{"formula": "HfNbAlC", "sg": "P-3m1", "case": "neutral Al vacancy, 32-atom cell, from the pure elements", "xc": "r2SCAN meta-GGA", "formation energy [eV]": 3.32}